1. Hf6Al6Ga6ScLa6Ca6SbO48 (space group No. 1), (10-1) facet: r²SCAN surface energy σ 1.33 J m-2
2. GaAs5 (space group Pbam): r²SCAN+rVV10 magnetic moment per atom 0.00 μ_B/atom
3. OsAsS (space group No. 61): r²SCAN+rVV10 density 10.24 g cm⁻³, energy above the convex hull of competing phases 29 meV atom⁻¹, cohesive energy Ec 5.34 eV per atom; vs lab value: OsAsS (arsenopyrite type, P21/c): density = 10.03 g/cm³ (298 K, X-ray density)
4. HgBiO2Cl (space group No. 62): r²SCAN+rVV10 magnetic moment per atom 0.00 μ_B/atom
5. Sr2Ga2O5 (space group Pbca): HSE06 calculated Eg^dir 4.83 eV, calculated band-gap energy (incl. SOC) 4.83 eV, density 5.05 g cm⁻³, energy above the convex hull of competing phases 8 meV atom⁻¹
6. NbAgO3 (space group No. 26), (210) facet: r²SCAN surface energy σ 0.70 J m-2
7. GaAl4Sb5 (space group R3m): HSE06 calculated band gap 1.37 eV; vs lab value: Al0.8Ga0.2Sb (alloy, F-43m): band gap = 1.49 eV (300 K, cast ingot, p-type 8.6e17 to 2.8e18 cm-3, optical)
8. GeBrCl (space group No. 156): r²SCAN mean atomic volume 28.9 Å³ per atom
9. Ag2AuRhS4 (space group P2/m): HSE06 formation energy from the elements -0.30 eV per atom
10. BiDySbAsSe6 (space group No. 11), gap: HSE06, wavelength: 365, period: 100, width: 30, height: 120: r²SCAN with the gap of HSE06, with independent particles Re(ñ) of the film at 365 nm 3.98, imaginary part of the film's refractive index at 365 nm 2.45
11. InAl(BO3)2 (space group R-3), temperature: 300: r²SCAN κL,c(300 K) from DFT (r2SCAN) + phonon BTE 16.74 W m⁻¹ K⁻¹
12. CdSn2O5 (space group C2/c), (100) surface: r²SCAN+rVV10 surface energy σ 1.31 J m-2